Calculated properties

With r²SCAN+rVV10, we obtain for the etch step (*CH2)(*O)2SiF + HF(g) + H2O(g) → (*O)2SiF2 + *CH3 + H2O(g) (HF breaking the Si-C back bond, with H2O as the proton's relay; CH2 in place of one of the site's O neighbours) on α-cristobalite SiO2(101) with a single-silanol density of 4.9 × 10^14 cm⁻² (A = 1.63 nm² per surface cell) (remark: not checked against measurements) a total binding energy of the two co-adsorbed molecules before reaction (negative if bound) of -1.31 eV, an energy change of reaction, separated reactants to products after desorption of -0.57 eV, an overall reaction energy at the most favorable site found, separated reactants to separated products of -0.65 eV, a ΔE from separated reactants to adsorbed products, prior to desorption of -1.16 eV and an E_des of the gaseous product of 0.59 eV.